Computed values

We ran DFT-LDA on ordered CuAlS1.5Te0.5 in C2 (+2.25% (100) biaxial strain) and found that its computed direct gap E_g,dir is 1.213 eV.